Simulation summary

MgTi3N4 [Pm-3m, #221] was studied in r²SCAN, where its atomic volume equals 9 Å3/atom.
Ca2VO4(0 1 1) [Pbam, #55] was studied in r²SCAN, where its surface energy equals 0.8 J/m2.
LaLuB2O6 [P-1, #2] was studied in an estimate of Ce³⁺'s light (r2SCAN+U ΔSCF and a learned potential's force constants), where its Ce(III) luminescence Stokes shift (est.) equals 0.16 eV and its estimated bandwidth of each component of the Ce³⁺ emission doublet at 300 K equals 163 meV.
Within r2SCANh, Y3Ta12NbO36 [P1, #1] is found to have an atomic volume of 12 Å3/atom.
Within HSE06 with spin-orbit coupling, ZnBeTe2 [R3m, #160] is found to have a minimum direct gap minus fundamental gap from HSE06 with spin-orbit coupling of 0.44 eV and a HSE06 energy gap without minus with spin-orbit interaction of 0.32 eV.
Within r2SCAN+rVV10, Ba2NiScSbO3(1 0 0) [P4/nmm, #129] (without spin polarization) (remark: perhaps lowered by a distortion) is found to have a surface energy of 0.9 J/m2.
HfNi3 [I4/mmm, #139] was studied in r²SCAN, where its net spin moment equals 0.0 μB per atom.
CoAu7Bi6Sb10 [R-3, #148] was studied in r²SCAN, where its formation energy from the elements equals 0.0 eV atom⁻¹.
Within r²SCAN, Sc4Hf3O12 [R3, #146] is found to have an atomic volume of 12 Å3/atom.
Experimentally, LiLa3GeS7 (P63) has a density of 4.442 g/cm³ (hexagonal, X-ray density). LiLa3GeS7 [P63, #173] was studied in r2SCAN+rVV10, where its crystal density equals 4.44 g/cm^3, its signed distance to the hull of all other phases (positive above) equals -37 meV atom⁻¹ and its cohesive energy equals 5.28 eV atom⁻¹.
NaY14Ga3S12(3 0 1) [Cm, #8] was studied in r²SCAN (remark: on the second side of (301), with the saddle 0.08 eV below the gas), where its r2SCAN activation energy for NH3 dissociation from the gas phase equals 0.00 eV.
CsLa2AgSe4 [R3m] was studied in r2SCAN+rVV10, where its theoretical energy gap equals 2.0 eV.
Within r²SCAN, Os2Ir3Pd2 [R-3m, #166] (without spin polarization) is found to have a formation energy from the elements of 0.1 eV atom⁻¹.
LaMo6Te8(01-12) [R-3, #148] was studied in r²SCAN, where its WF equals 4.9 eV.
BiTeSe [C2/m, #12] was studied in r2SCAN+rVV10, where its net spin moment equals 0.0 μB per atom.
Within r2SCAN+rVV10, the (111) surface of LiNiIn2 [Fm-3m] (no spin) is found to have a WF of 3.5 eV.
Within r²SCAN, Sr4As2O(1 1 0) [I4/mmm, #139] is found to have a surface energy of 0.6 J/m2.
Li4Ag5CuCd4In10S24 [P1, #1] was studied in r2SCAN+rVV10, where its atomic volume equals 24 Å3/atom.
Within r²SCAN, Fe6GaGe [Fm-3m] is found to have an atomic volume of 12 Å3/atom.
Within r²SCAN, a neutral missing copper atom (VCu) in 3R-CuAlO2 is found to have a vacancy-induced change in total magnetic moment of 0.00 μ_B.
The (11-20) surface of BeAl2C2 [R3m] was studied in r²SCAN, where its surface energy equals 2.0 J/m2.
Ir2CuB [P-6m2, #187] was studied in r²SCAN, where its net spin moment equals 0.0 μB per atom.
Within r²SCAN, BeGaAlO4(1 1 0) [Imma, #74] (remark: may be polar) is found to have a surface energy of 2.2 J/m2.
CuSc7O12 [R3, #146] was studied in r²SCAN, where its atomic volume equals 11 Å3/atom.